a-InGaZnO₄ (cooling rate 3 K/ps), Ga atom (bonded to 4 O; 3.54 Å from the defect) at an O vacancy holding one H (charge +1; as H on metal; the missing O was bonded to 1 In, 1 Ga and 2 Zn; nearest metals Ga at 1.9 Å, Zn at 2.1 Å, Zn at 2.5 Å, In at 2.6 Å and Ga at 3.5 Å); HSE06 on r²SCAN geometries (remark: such values missed their lab check; a learned potential made the glass); quadrupole coupling C_Q of ⁷¹Ga 11.4 MHz